Within optB88-vdW//rev-vdW-DF2, the reaction CCHCC* → CHC* + C2* on Mo(110) (remark: not checked against measurements) is found to have a ΔEr (each adsorbed species calculated separately) of -1.03 eV.
TiO2:Al (rutile, 2 Al_Ti + 1 V_O in 8 f.u.) ((100) film with in-plane lattice fixed to RuO2, most favorable arrangement found, P1 symmetry, in the ideal rutile frame, one domain, fixed-cell response at 0 K) was studied in r2SCAN+rVV10 with PBEsol's Born charges and ε∞ (remark: this method missed its lab check; functionals give different space groups; the cell is polar, so this may be a frozen ferroelectric's response; undoped rutile TiO2 comes out much too soft), where its lowest principal static dielectric constant equals 28.8, its middle eigenvalue of ε_static equals 31.8 and its static dielectric constant κ along the highest-permittivity principal axis equals 67.0.
Within rev-vdW-DF2//r2SCAN+rVV10, the reaction O-H* + butanal → O-(butanal·H)* on model native oxide of Mo: a-MoO3, 4.1 OH nm⁻² (1.46 nm² supercell) (remark: r2SCAN+rVV10 missed its lab check on barriers; from a constrained structure, not a true saddle; one patch of a glass that a learned potential made) is found to have an Ea from the adsorbed state of 0.49 eV and an apparent activation energy relative to the separated reactants of -0.48 eV.
Within ωB97M-V//ωB97X-D3(BJ), the gas-phase oxidative addition Pt(CH3)2(cod) + H2 → PtH2(CH3)2(cod) (cod: 1,5-cyclooctadiene) is found to have an Eckart tunnelling factor κ at 100 °C for the highest TS of 1.4, an Eckart tunnelling factor κ at 200 °C for the highest TS of 1.2, an Eckart tunnelling factor κ at 300 °C for the highest TS of 1.2 and an Eckart tunnelling factor κ at 400 °C for the highest TS of 1.1.
The band of the symmetric C-H stretch of CH3 bonded to Al and Si (one mode per cell) at the reacting site after the step SiMe3(NMe2) → SiMe3* + NMe2* on bare AlN(10-10) (cell area 0.9 nm²) was studied in r2SCAN+rVV10 (remark: the product may have lower forms), where its harmonic frequency ω equals 2927 cm^-1, its 0→1 transition wavenumber (Morse oscillator estimate) equals 2795 cm^-1 and its harmonic wavenumber after deuteration (H → D) equals 2115 cm^-1.
CH3CH(CH3)NCHCNC(CH3)CH3(a) → CH3CH(CH3)NCHCNC(CH2)CH3(a) + H(a) on the Si-terminated (111) face of NiSi2 was studied in rev-vdW-DF2 (remark: not checked against measurements), where its ΔEr (each adsorbed species calculated separately) equals -0.10 eV.
the aqueous equilibrium [VF5(OH)]⁻ ⇌ [VOF5]²⁻ + H⁺ was studied in ωB97M-V/SMD//B3LYP-D4 with no outer waters and a literature proton hydration energy (remark: this method missed its lab check; the method's mean absolute error on like measurements is 4.1 log units), where its pK_a at 25 °C equals -11.3 and its standard Gibbs energy of reaction (ΔrG°) at 25 °C equals -64.4 kJ mol⁻¹.
Cr on Hf's site in monoclinic HfO2 (P21/c) (net spin 2 μB at charge +2 and 1 μB at charge +1) was studied in HSE (remark: the same atoms are lower as another defect; such values missed their lab check), where its effective phonon energy ħΩ in charge state +2, along the +2/+1 configuration coordinate equals 24 meV, its reorganization energy in charge state +1, from the optimized geometry of charge state +2 equals 1.15 eV, its dimensionless Huang–Rhys coupling constant S for the defect relaxing in charge state +1 from its charge +2 geometry equals 37, its effective phonon energy ħΩ in charge state +1, along the +2/+1 configuration coordinate equals 26 meV and its free-to-bound emission linewidth at 0 K (electron capture in charge state +2) equals 0.45 eV.
Within r2SCAN+rVV10, a gain peak (mostly the antisymmetric N-H stretch of weakly hydrogen-bonded NH2 bonded to Si) in the infrared difference spectrum (after less before, reacting groups only, field normal to the surface, 20 cm-1 line width) of the step N-H* + SiMe3(NMe2) → N-SiMe2(NMe2)* + CH4 on (0001)-oriented β-Si3N4 with 6.0 NH2 and 6.0 NH surface species per nm² (cell area 1.5 nm²) (remark: not checked against measurements; the product may have lower forms) is found to have an IR intensity gained per cell (single-line equivalent at equal height) of 7.7 km/mol.
the aqueous cleavage of the Al-F bond of AlF2(H2O)3-F by F⁻ (plus 3 explicit H2O, etchant conc. 1 M, route beginning with attachment of the incoming group to the metal) was studied in LC-ωPBE-D3(BJ)/SMD//B3LYP-D4 (remark: this method missed its lab check), where its relative Gibbs energy of the pre-reactive complex (25 °C, separated reactants as zero) equals -0.6 kJ mol⁻¹, its Gibbs energy of activation Δ‡G for TS1 measured from the isolated reactants (formation of the Al-F bond, 25 °C) equals 28.8 kJ mol⁻¹, its ΔG(separated reactants → intermediate) at 25 °C, with the bond still intact and a new ligand other than water on the metal equals -14.1 kJ mol⁻¹, its relative free energy of TS2 at 25 °C (Al-F cleavage, separated reactants taken as zero) equals 28.3 kJ mol⁻¹ and its relative Gibbs energy of the post-reaction complex (25 °C, separated reactants as zero) equals 0.3 kJ mol⁻¹.
Within rev-vdW-DF2, the reaction MoCl5* + H* → MoCl4* + HCl* on Si-terminated tetragonal MoSi2(112) precovered with 7.3 H per nm² (surface cell area 1.24 nm²) (remark: this method missed its lab check on clean surfaces' barriers; the layer rearranges into a higher form than its reference, and a lower one may exist; it may split as it lands; the surface itself rearranges; the barrier may be too low, as DFT didn't follow the whole path; DFT didn't follow the whole path) is found to have a reaction barrier referenced to the separately adsorbed reactants of 1.91 eV.
Within transition-state theory on RPBE//r2SCAN+rVV10, the reaction O-H* + AlMe3 → O-AlMe2* + CH4 (first ligand exchange) on OH/H-terminated Si(100)-(2×1) (one of each per dimer, all OH on the same side of the dimer row) (1.18 nm² supercell) (remark: r2SCAN+rVV10 missed its lab check on barriers) is found to have a log10 of the reaction rate per free site (s⁻¹) from the gas phase at 1 Torr and 400 °C of -1.1.
an O vacancy near the interface of amorphous SiO2 on amorphous InGaZnO4 (model 2) (2.3 Å into the amorphous InGaZnO4 from interface 1) was studied in r²SCAN (remark: one site in one model; a metastable level in HSE06; the glass itself may hold the carrier; includes a wider rearrangement of the stack; the same calculation in HSE06 missed its lab check), where its Fermi level above the amorphous InGaZnO4 VBM at which charge states +1 and 0 have equal formation energy equals 1.23 eV.
Within PBEsol on r2SCAN+rVV10 geometries, the 10-cation-layer free-standing (110) slab of NaCl-type MgO (Fm-3m) (double-sided adsorption, 7 H2O per side per (2×2) cell of 50 Å²) (remark: not checked against measurements; some molecules are loosely bound and turn easily; sensitive to the arrangement of H) is found to have an absolute vacuum-level difference between the two surfaces of 0.01 eV.
Within LDA on r2SCAN+rVV10 geometries, an isolated slab with 6 metal-atom layers built from bulk ferroelectric Pca21 ZrO2 in the (001) orientation (polar axis c, 1×2 cell, with 2 × (OH⁻ added on the positive face and H⁺ added on the negative face), doped with 1 Al for Zr and 1 interstitial H per 53 Å² cell, dopants in the outermost cation layer at the polarization's positive face) (remark: not checked against measurements; sensitive to the arrangement of H) is found to have a ΔE_vac(doped) − ΔE_vac(undoped) with ΔE_vac taken as positive minus negative polar face of -0.26 eV.
An H atom (of a hydroxyl; nearest O at 0.976 and 1.93 Å; its O has Zn at 2.00 Å (which has 4 O), In at 2.17 Å (3 O)) at interstitial H (charge -1; as a hydroxyl; nearest metals In at 2.6 Å, Zn at 2.6 Å, Ga at 2.7 Å, Ga at 2.8 Å and In at 3.0 Å) in non-crystalline InGaZnO4 was studied in LAK on r2SCAN geometries (remark: such values missed their lab check, which had only other elements; a learned potential made the glass; metals trap two of the electrons, and in HSE06 such forms are almost never as stable as charge +1; includes a lasting rearrangement of the glass), where its ²H quadrupole coupling constant C_Q equals 0.259 MHz and its EFG asymmetry parameter η equals 0.08.
the isolated neutral Ca–V diatomic system (CM-frame energies, classical scattering off the repulsive wall of the lowest electronic state found) was studied in scalar-relativistic MP2 (remark: not checked against measurements; less sure, as one determinant describes the pair poorly; far from CCSD(T), as second order isn't enough), where its σMT(E = 100 eV) equals 3.21 Å², its σMT(E = 300 eV) equals 1.87 Å², its σMT(E = 1000 eV) equals 0.966 Å² and its σMT(E = 3000 eV) equals 0.451 Å².
The vacancy–sulfur complex (V_O–S_O) in sapphire (Al2O3) (at the lowest point of the migration energy curve) was studied in HSE (remark: a rival form or path lies close; not checked against measurements), where its lowest principal value of the defect elastic dipole, q = +2, Fermi energy at the valence-band maximum (expansion positive) equals 12.0 eV, its intermediate principal value of the elastic dipole tensor (positive = expansive) for charge state +2, Fermi level at the VBM equals 21.2 eV and its maximum principal elastic dipole, charge +2, EF − E_VBM = 0 (positive for expansion) equals 43.2 eV.
a Si dangling bond (backed by three Si) near the interface of SiO2 on Si(001) under 1.5% biaxial compression (0.9 Å into the Si from interface 2, Fermi level at the VBM of Si, against H2 molecules) was studied in r²SCAN (remark: one site in one model; not checked against measurements), where its E_form(q = 0) with respect to the H-passivated site equals 1.05 eV and its E_form(q = -1) with respect to the H-passivated site equals 1.59 eV.
an adatom of H on the Se face on free-standing monolayer MoSSe (Janus 2H) was studied in HSE (remark: the same atoms are lower as another defect; such sites, shapes and spins missed their lab check), where its h_H above the outer atomic plane (q = 0) equals 1.16 angstrom, its Bader (QTAIM) charge of the H atom, q = 0 equals -0.07 e, its total magnetic moment (spin only) in charge state -1 equals 0.0 μ_B, its H–Se bond length to the nearest neighbor (q = -1) equals 1.59 angstrom, its h_H above the outer atomic plane (q = -1) equals 1.17 angstrom and its Bader (QTAIM) charge of the H atom, q = -1 equals -0.17 e.
B2 YIn (Pm-3m, No. 221) (at the r2SCAN equilibrium geometry) was studied in PBEsol + Boltzmann transport with a constant mean free path (remark: the same calculation in r2SCAN missed its lab check), where its 295 K Hall concentration (unsigned, from the mean Hall coefficient) equals 1.04 ×10²² cm⁻³ and its Hall mobility per nm of mean free path at 295 K equals 2.79 cm² V⁻¹ s⁻¹.
a lone Cu atom adsorbed on Ti(0001) with both in-plane lattice constants expanded by 1.5% was studied in RPBE (remark: not checked against measurements), where its lowest-barrier direction's hop activation energy equals 0.031 eV.
cubic RhBe (Pm-3m, No. 221) was studied in r2SCAN + Boltzmann transport with electron-phonon scattering (remark: this method missed its lab check on Hall coefficients for a constant mean free path), where its 295 K ordinary Hall coeff. (low field, − for electrons, + for holes) equals 1.29 ×10⁻¹⁰ m³/C and its phonon-limited μH(295 K) equals 22 cm² V⁻¹ s⁻¹.
One CH4 molecule in amorphous Si:H at 10 at.% H concentration (cell composition H12Si108) (static structure, most stable location in one simulation box, center-to-nearest-atom distance in undisturbed glass: 2.09 Å, shortest H···H contact: 2.06 Å) was studied in r2SCAN+rVV10 (remark: a learned potential made the glass), where its Bader charge q_mol of the molecule equals -0.05 e, its maximum intramolecular bond length d_max equals 1.092 angstrom, its maximum atomic displacement of the glass equals 0.32 angstrom and its E_strain (glass) equals 0.12 eV.
A C atom (bonded to 2 H, C and Ga; one of 3 alike) of intact adsorbed GaEt3 on Cu(111) (clean surface) (θ = 1.14 nm⁻²) was studied in r2SCAN ΔSCF on r2SCAN+rVV10 geometries (remark: its lab check passed, but had no case like this), where its BE(C 1s) relative to the Fermi edge with single-line experimental calibration equals 282.99 eV.
An In atom (bonded to 5 O; 3.64 Å from the defect) at interstitial H (charge -1; as H on metal; nearest metals Ga at 1.8 Å, In at 1.8 Å, Zn at 2.9 Å, In at 3.0 Å and In at 3.3 Å) in amorphous multicomponent oxide with In, Ga and Zn cations in a mole ratio of 3:1:2 was studied in r²SCAN (remark: not checked against measurements; a learned potential made the glass; usually not the lowest form at this charge; without the cell's charged background, about 0.2 eV higher per unit of positive charge; with the core hole its sign may differ), where its ΔEB(In 1s, initial state) with respect to the pristine-film In average equals 0.20 eV and its ΔEB(In 1s, initial state) with respect to the same site in the defect-free cell equals -0.01 eV.
The etch step COF2(g) → COF (on 1 O and 1 Zn) + F (on 2 Zn) (COF2 breaking its C-F bond) on pristine (10-10) facet of hexagonal wurtzite ZnO (1.34 nm² surface cell) was studied in r2SCAN+rVV10 (remark: the saddle covers only a later part of the step; so low a frequency is only rough), where its lower bound on the imaginary frequency of the transition state equals 154 cm^-1.
The reaction Hacac → C5H7O2* + H* (by C-H scission, with further changes of bonds; Hacac = acetylacetone (enol)) on bare Pt(111) slab (1.07 nm² supercell) was studied in r2SCAN+rVV10 (remark: its electronic state is in doubt), where its Bader charge on the reacting Pt atom in the transition state equals 0.02 e, its Bader charge on the reacting C atom in the transition state equals -0.13 e and its Bader charge on the reacting H atom in the transition state equals 0.10 e.
wurtzite Zn0.67Mg0.33O with 4.17% Li on the cation sublattice compensated by V_O on 2.08% of O sites (fully relaxed Zn30Mg16Li2O47 supercell, one special quasi-random structure) was studied in r2SCAN+rVV10, where its density ρ equals 4.590 g/cm³, its effective polar phonon frequency (⊥ c) equals 443 cm^-1 and its effective polar-mode frequency along the c-axis equals 396 cm^-1.
gaseous SeHMe (name: hydrido(methyl)selenium) was studied in PBE0-D3(BJ)//ωB97X-D3(BJ) (remark: not checked against measurements; not a one-electron transition, so may not be a spectrum's first strong band; the ion is at best metastable), where its VDE of the anion (dissociated into weakly bound fragments) equals 2.01 eV.
Within scalar-relativistic Hartree-Fock, an isolated pair of neutral Sr and Bi atoms (lowest electronic state found, head-on collision, by centre-of-mass energy) (remark: not checked against measurements; lacks spin-orbit coupling, which matters here) is found to have a r_min at 1 eV of 2.666 angstrom, a r_min at 3 eV of 2.395 angstrom, a r_min at 10 eV of 1.995 angstrom, a r_min at 30 eV of 1.645 angstrom, a r_min at 100 eV of 1.291 angstrom and a r_min at 300 eV of 1.001 angstrom.
Within PBE0-D3(BJ)//ωB97X-D3(BJ), the gas-phase dissociative ionization e⁻ + Ir(C5Me5) → Ir⁺ + C5Me5 + 2 e⁻ (remark: not checked against measurements; a ground state's spin is unsure) is found to have a thermodynamic threshold (T = 0 K) of 11.86 eV.